Computed values

When bromine pentafluoride (space group Cmc2_1) (at 4.5 GPa) is calculated with HISS, the theoretical band gap Eg is 5.62 eV. We ran HSE06 on MgAs2 (magnesium arsenide) (space group I4_122) and found that its theoretical band gap Eg is 1.52 eV. When GaAlAs2Sb4 (space group Cm) is calculated with HSE06, the theoretical band gap Eg is 0.00 eV. We ran r2SCAN on BaMgZn2 intermetallic (space group Amm2) and found that its theoretical band gap Eg is 0.00 eV. We ran HSE06 on Sc2InAl3N6 (scandium indium aluminum nitride) (space group Pm) and found that its theoretical band gap Eg is 2.65 eV. When Cs2PbZn2Se4 (cesium lead zinc selenide) (space group C2/m) is calculated with HSE06, the theoretical band gap Eg is 2.09 eV. When SrPtAl2 intermetallic (space group R3m) is calculated with HSEsol, the theoretical band gap Eg is 0.00 eV. We ran TPSS on ZrTiSnSe6 (zirconium titanium tin selenide) (space group P3m1) (remark: doubtful: the gap is so narrow that the bands may be crossed or inverted) and found that its theoretical band gap Eg is 0.10 eV. We ran LDA (VWN) on Co2PtNi intermetallic (space group I4/mmm) (-3% (100) biaxial strain) and found that its theoretical band gap Eg is 0.00 eV. We ran HISS on CuSbS (space group Pnma) and found that its theoretical band gap Eg is 1.04 eV. When Sb4AlNAs4 (space group I-4) ([110] axis strained by +1%, remaining dimensions unchanged) is calculated with rSCAN, the theoretical band gap Eg is 0.00 eV. When ZrAgIn (space group F-43m) is calculated with HSE06 (remark: doubtful: the gap is so narrow that the bands may be crossed or inverted), the theoretical band gap Eg is 0.13 eV.